Computed values

gaseous SH(NEtMe) (name: (ethylmethylamido)hydridosulfur) was studied in ωB97X-D3(BJ), where its S(center)–H(ligand) distance equals 1.360 angstrom, its interatomic distance d(S-N) equals 1.688 angstrom and its H-S-N bond angle equals 101 degrees.